DFT results

formula, case, functional, calculated band gap [eV]
La4N2O, "(11-20) film, about 9 Å thick (on the ordered crystal's own axes), with Gd for the outermost La", GGA-PBEsol, 0.00
RbO2, "(100) film, about 10 Å thick", PBEsol+D3(BJ), 0.00